With r²SCAN molecular dynamics, we obtain for the recoil ejection of NH3 from the surface of GaN(0001), with NH2 on three in four of the top Ga atoms and NH3 on the rest (kick along the outward normal to the group NH3 as a whole, which has 1 N-Ga bond to the surface and whose N lies 0.55 Å below the highest atom, 1.05 nm² cell at 0 K, one trajectory after a recoil of 2.521 eV) (remark: may be off, as the trajectory didn't conserve energy well) a force on the NH3 group directed back towards the surface at 134.8 fs of 0.01 eV/Å.